Ge(111) with a monolayer of H (one on each outermost Ge atom), etch step (*Ge)GeH2F → *GeH + GeHF(g) (GeHF leaving), cell area 1.25 nm² / r2SCAN+rVV10 / zero-point correction to the activation barrier: -0.08 eV / zero-point correction to the reaction energy (to the separated products): -0.10 eV